{"compound": "Zn2FeRuP4O14", "space_group": "P-1", "method": "r2SCAN+rVV10", "formation enthalpy [eV atom⁻¹]": -2.03}
{"compound": "ZnI2", "space_group": "P1", "measured": "ZnI2 (I41/acd): band gap 4.75 eV", "method": "r2SCAN", "calculated smallest direct band-gap energy E_g,dir [eV]": 2.62, "calculated energy gap including spin-orbit interaction [eV]": 2.36}